DFT results

compound	space group	system	functional	result
trigonal C3Mo3Ti2W	P3m1	-	HSE06	average DOS within approximately ±0.2 eV of the Fermi level 0.407 states/eV per atom
CaF2-type nickel disilicide	-	+3.6% biaxial strain parallel to (111)	HSE06	average DOS within approximately ±0.2 eV of the Fermi level 0.262 states/eV per atom; mean Fermi speed 7.626 10⁵ m/s; strain energy 30.85 meV/atom; average in-plane stress (tensile positive) 10.48 GPa
orthorhombic AsNbPTa	Pmm2	(001) in-plane biaxial strain of -3%, no out-of-plane cell relaxation	LDA	average DOS within approximately ±0.2 eV of the Fermi level 0.123 states/eV per atom
Ta2Pb	I4/mmm	-3.6% biaxial strain in the (110) plane, other dimensions held	LDA	average DOS within approximately ±0.2 eV of the Fermi level 0.388 states/eV per atom; mean Fermi speed 5.351 10⁵ m/s; strain energy 70.11 meV/atom; average in-plane stress (tensile positive) -18.02 GPa